Simulation summary

Formula, Space group, Case, Method, Remark, CBM effective mass [m₀]
tetragonal Mg3ZnSe4, "I-42m, no. 121", -, SCAN+rVV10, -, 0.19
monoclinic BaCaAuO2Cl, "P2/m, no. 10", -, r²SCAN, -, 0.64
BaNb2O6, Pbam, -, r²SCAN, -, 1.01
monoclinic MgGa2Se2Te2, "C2, no. 5", -, MS2, doubtful, 0.21
cubic Cs2CdNiF6, "Fm-3m, no. 225", -, r²SCAN, not the ground state, 1.37
monoclinic Be2Si2AsP3, "C2, no. 5", -, LDA, -, 0.32
monoclinic Li4SO3H4, "Pm, no. 6", -, AM05, -, 0.51
monoclinic Ba2LuInO5, "Cm, no. 8", -, r²SCAN, -, 0.42
monoclinic Cu2HgSiS3Se, "Cm, no. 8", -, r²SCAN, -, 0.15
monoclinic AlGaSSe2, "Cc, no. 9", -, TASK, doubtful, 0.37
GeAs2, Pbam, "sheet, 2 layers", rVV10, -, 0.13
ScGa2CrO6, R3, -, r²SCAN, doubtful, 1.44
monoclinic ThSe2Cl2, "C2/m, no. 12", "nanosheet, 2 layers", r²SCAN+D3(BJ), -, 1.52
monoclinic GaCl, "C2/m, no. 12", "nanosheet, 1 layer", HSE06+D3, -, 0.12
La3MnInS7, P63, -, PBEsol, not the ground state; doubtful, 1.54
hexagonal GeI2, "P63mc, no. 186", -, HSEsol, -, 0.29
Bi2Sb2STe5, Cm, "sheet, 2 layers", r²SCAN+D3(BJ), -, 0.11
monoclinic CaIn2Te2S2, "C2, no. 5", -, PBEsol, -, 0.33
tetragonal Zr3Ni4Bi2Sb2, "I-42m, no. 121", -, GAM, -, 0.45
NiO2, P63mc, "sheet, 4 layers", r²SCAN+D3(BJ), -, 0.81
Al3GaP3Sb, Amm2, -, PBEsol, -, 0.30
Fr3Cu2AgSb2, C2/m, -, PBEsol, -, 0.31
orthorhombic CsMgZn3As3, "Pmm2, no. 25", -, mBJ, -, 0.27
rhombohedral Ag2TeCl6, "R-3, no. 148", "nanosheet, 2 layers", PBEsol+D3(BJ), -, 0.84
tetragonal Al4SnGeTe2, "I-4, no. 82", -, PBEsol, -, 0.15
rhombohedral SnS2, "R-3m, no. 166", "nanosheet, 3 layers", r²SCAN+rVV10, -, 0.40
Cu4In4Te3SeS4, P1, -, HSE06, doubtful: the gap is so narrow that the bands may be inverted, 0.09
monoclinic BaSrTa2N2O4, "Cm, no. 8", -, SCAN, -, 0.47
monoclinic BaPtO3, "C2/m, no. 12", -, HSE06, -, 0.99
monoclinic SrMg5Se6, "C2/m, no. 12", -, GLLB-SC, doubtful, 0.20
tetragonal Si3GeS8, "I-42m, no. 121", -, rev-vdW-DF2, -, 0.49
triclinic AgAu3Al4S2Te6, "P1, no. 1", -, vdW-DF-cx, -, 0.31